LDA run on CaAgZn2 (space group Fm-3m) finished: calculated energy band gap = 0.00 eV
GW (G0W0@PBE) run on LaYO3 (lanthanum yttrium oxide) (space group P3m1), (11-20) biaxial strain, ε = -1.2% finished: calculated energy band gap = 5.44 eV
PBE run on Ga4Se3S, atomically thin sheet finished: calculated energy band gap = 2.06 eV
GW (G0W0@PBEsol) run on H2ZrTeO6 (space group R-3) finished: calculated energy band gap = 4.61 eV
GFN1-xTB (tight binding) run on Si5GeN8 (space group Pm), (001)-plane biaxial strain: +3%, cell clamped out of plane finished: calculated energy band gap = 3.22 eV
HSE06@PBE run on C (space group Fd-3m), -2% biaxial strain in the (001) plane finished: calculated energy band gap = 5.03 eV [measured: unstrained C (diamond, Fd-3m): band gap = 5.4 eV (298 K)]
r2SCAN run on cubic perovskite cesium cadmium fluoride (space group Pm-3m) finished: calculated energy band gap = 4.08 eV
PBEsol run on rock-salt tantalum carbide, (110) biaxial strain, ε = +0.75% finished: calculated energy band gap = 0.00 eV
PBE+rVV10L run on CuZn2GaS4 (space group I-42m), +2% uniaxial strain along [001], other dimensions held finished: calculated energy band gap = 1.26 eV
PBE run on AlB2As2P (space group P3m1) finished: calculated energy band gap = 0.00 eV
PBE run on Hf2GeSiO8 (space group I-4), (100)-plane biaxial strain: +2%, cell clamped out of plane finished: calculated energy band gap = 4.12 eV
HSE06@PBE run on ZrGeO4 (space group I41/a) finished: calculated energy band gap = 5.70 eV
WC run on Ba2TiSnO6 (space group Fm-3m), under 9 GPa finished: calculated energy band gap = 3.20 eV
HSEsol run on Ge5Si3 (space group P3m1) finished: calculated energy band gap = 0.67 eV
r2SCAN run on B2PN, sheet, +3% biaxial strain in its plane finished: calculated energy band gap = 2.28 eV
HSE06+D3(BJ) run on InAlN2 (space group P3m1) finished: calculated energy band gap = 1.72 eV [measured: Al0.5In0.5N (alloy, wurtzite, P63mc): optical gap = 2.56 eV (film, sputtered on sapphire, degenerate n-type 10^20-10^21 cm-3, Burstein-Moss shifted)]
PBE run on Ca2CrReO6 (space group Fm-3m) (remark: doubtful) finished: calculated energy band gap = 0.00 eV
PBEsol run on Sc4In2GaAlN8 (space group Cm) finished: calculated energy band gap = 0.96 eV
HSE03 run on BiSb3SeTe5 (space group Cm) finished: calculated energy band gap = 0.32 eV
vdW-DF-C09 run on Fe2PtNi9 (space group P4/mmm), (001) biaxial strain, ε = +2% finished: calculated energy band gap = 0.00 eV
PW91 run on AgSbBr4, atomically thin sheet finished: calculated energy band gap = 1.38 eV
PBE+D2 run on FeOCl-type zirconium nitride bromide, fixed ZrNI cell finished: calculated energy band gap = 1.77 eV
WC run on AlTaCSi (space group R3m), fixed HfTaCSi cell finished: calculated energy band gap = 0.00 eV
HSE06 run on TiMo3S6Se2, atomically thin sheet, under an in-plane biaxial strain of +3% (remark: doubtful: the step to a band edge, which was taken from another method's bands, may not hold here) finished: calculated energy band gap = 0.49 eV
SCAN run on NbW2MoS8 (space group Pmm2) finished: calculated energy band gap = 0.00 eV
B3LYP run on Sn2Si3Ge5 (space group I-4m2), uniaxial strain ∥ [110]: -1.6% finished: calculated energy band gap = 1.09 eV
HSE06@PBE run on Al2SeS (space group P-6m2), (0001)-plane biaxial strain: -3.6%, cell clamped out of plane finished: calculated energy band gap = 2.07 eV
GW (G0W0@PBE) run on HfSnS4 (space group P3m1), +2.25% shear, axes [1-100] and [11-20] finished: calculated energy band gap = 1.93 eV
GW (G0W0@PBEsol) run on β-yttrium disilicate (space group C2/m), uniaxial strain ∥ [001]: +1% finished: calculated energy band gap = 6.92 eV
GW (G0W0@LDA) run on SnSiO4 (space group Cmmm), uniaxial strain ∥ [100]: +0.5% finished: calculated energy band gap = 3.79 eV
HSE03 run on wurtzite zinc selenide finished: calculated energy band gap = 2.35 eV [measured: band gap = 2.8 eV (wurtzite, 300 K, direct)]
optB88-vdW run on SnSi7C4Ge4 (space group P3m1), under 10 GPa finished: calculated energy band gap = 0.00 eV